Calculated properties

- RbK2SbBr6 in R3, rhombohedral, S incorporated on the Br sublattice (site 2 of 2), 1 out of 18: PET-OMat-S (machine-learned potential) ΔE_sub 2.2 eV
- MoMnCo2 in P4/mmm, Mg substituting for Mn, 1 in 8: GGA-PBEsol DOS within ~0.4 eV of E_F 0.915 states/eV per atom, degree of spin polarisation around E_F -2.17 %, net spin magnetic moment per cell 6.07 μB, largest atomic spin magnetic moment 1.320 μB
- Heusler-type Mn3Si, Pt incorporated on the Si sublattice, 1 out of 8: GGA-PBEsol (remark: doubtful) a-axis length 5.592 Å, average of the 8 shortest interatomic distances from the doping site 2.530 Å, ΔV_atom/V_atom 1.515 %
- Al3GaN2PSb in Amm2, orthorhombic: HSE DOS within ~0.4 eV of E_F 0.104 states/eV per atom
- Pt, film, in (111) orientation,, thickness of about 9 Å, with substitution of the outermost Pt by Ni: GGA-PBEsol work function 5.0 eV
- WRh3 in Pmmn, orthorhombic: r²SCAN a-axis length 4.320 Å, lattice constant b 5.474 Å, c 4.761 Å, density 14.53 g/cm³, mean nearest-neighbour distance 2.670 Å, minimum interatomic distance 2.667 Å
- MgScAu2 in P63/mmc, hexagonal, neutral missing Au atom, 32-atom supercell, elemental reference states: HSE (remark: doubtful: it includes the strain energy of another functional's geometry) formation energy E_f 1.8 eV
- Cs2IrClBr5 in I4mm, tetragonal, neutral Cl-on-Br antisite (site 2 of 2), 36-atom simulation cell: HSE (remark: doubtful: the cells may be in different spin or electronic states, so their differences needn't come from the stated change) DOS within ~0.4 eV of E_F 0.025 states/eV per atom
- (10-10) AuNiBi2 surface in P-3m1, trigonal, 7.5 Å slab: SevenNet-l3i5 (machine-learned potential) surface energy per unit area 0.4 J m-2
- RhAl3 in P42/mnm, tetragonal, neutral Rh-on-Al antisite (8-fold site), 32-atom host supercell, Rh-rich regime: MS0 (remark: doubtful: it includes the strain energy of another functional's geometry) formation energy E_f -1.0 eV
- Zr3GeN in Cmcm, Hf substituting for Zr (14-fold site), 1 in 18: optB88-vdW (remark: doubtful: it includes the strain energy of another functional's geometry) ΔE_sub 0.1 eV
- (10-10) KYTe2 surface in R-3m, rhombohedral, 10.2 Å slab: GGA-PBEsol computed band gap 0.0 eV
- InAl2P3 in P3m1, trigonal, neutral missing P atom (site 4 of 6), 48-atom simulation cell: v2-sregTM (remark: doubtful: the moment doesn't fit the electron count, so bands are partly filled on this k-mesh) net spin magnetic moment per cell 0.588 μB, largest atomic spin magnetic moment 0.065 μB
- HfZr2Pd in P4/mmm, tetragonal: GGA-PBEsol DOS within ~0.4 eV of E_F 0.889 states/eV per atom
- Au3Sb2, film, in (0001) orientation,, thickness of about 8 Å, with substitution of the outermost Au by Pt: HSE work function 4.6 eV
- Ti2RuAu in P4/mmm: MS-B86bl DOS within ~0.4 eV of E_F 0.900 states/eV per atom
- GdTaO4 in P2/c, Ru substituting for Ta, 1 in 4: SOGGA net spin magnetic moment per cell 31 μB, largest atomic spin magnetic moment 6.806 μB
- MoCo5 in P-62m: LDA net magnetization 0.6 μB/atom
- Sr2MgIr4Sb3 in C222: HSE DOS within ~0.4 eV of E_F 0.395 states/eV per atom
- NbV6Mo2 in C2/m, (100) surface, 9.1 Å film: GAM (remark: doubtful: it includes the strain energy of another functional's geometry) surface energy per unit area 3.3 J m-2
- Pt9Sn2Bi in P4/mmm, tetragonal, neutral missing Sn atom, 24-atom supercell, elemental reference states: HSE (remark: doubtful: it includes the strain energy of another functional's geometry) formation energy E_f 2.7 eV
- MgHgZn2Te4 in P3m1, neutral Te vacancy (next to 3 Hg and 1 Zn), 32-atom cell, from the pure elements: r²SCAN formation energy E_f 1.9 eV
- Pt5NiGeSi2 in Amm2, (010) surface, 5.8 Å film: HISS computed band gap 0.0 eV
- PtTeCl2 in P21/m, monoclinic, Sb incorporated on the Pt sublattice, 1 out of 8: r²SCAN net spin magnetic moment per cell 1 μB, largest atomic spin magnetic moment 0.157 μB
- RbNbCl6 in R-3, (11-20) surface, 14.1 Å film: GGA-PBEsol electron affinity (EA) 5.3 eV
- Sr4IrAu in P4/mmm, (101) surface, 8.5 Å film: r²SCAN mean nearest-neighbour distance 3.074 Å, extent of the slab's atomic coordinates along the surface normal 6.807 Å, minimum interatomic distance 2.953 Å
- FeSi-type PdAl, Ga incorporated on the Al sublattice, 1 out of 16: r²SCAN a-axis length 4.867 Å, average of the 7 shortest interatomic distances from the doping site 2.618 Å, ΔV_atom/V_atom 0.122 %
- (110) V9Mo2 surface in C2/m, monoclinic, 4.0 Å slab: rev-vdW-DF2 (remark: doubtful: it includes the strain energy of another functional's geometry) surface energy per unit area 3.0 J m-2
- Sr2LuBiO6 in C2/m, monoclinic: r2SCAN+D4 computed largest E_g near the Fermi energy 2.417 eV, computed energy gap between occupied and unoccupied states 2.417 eV
- HfRu3C in Pm-3m, cubic, P incorporated on the C sublattice, 1 out of 8: r2SCAN+SOC ΔE_sub 1.1 eV
- Sr2ScO3Cl in P4/nmm, tetragonal: GGA-PBEsol single-crystal elastic constant C13 44.44 GPa, single-crystal elastic constant C33 112.8 GPa, single-crystal elastic constant C44 38.92 GPa, Poisson's ratio (Voigt–Reuss–Hill average) 0.261, polycrystalline longitudinal elastic wave velocity v_l 5.707 km s⁻¹, polycrystalline transverse sound velocity 3.245 km s⁻¹
- TiSi2 in P3212, trigonal, Ag incorporated on the Si sublattice, 1 out of 18: r²SCAN a-axis length 4.736 Å, c 6.608 Å, average of the 10 shortest interatomic distances from the doping site 2.730 Å, ΔV_atom/V_atom 2.037 %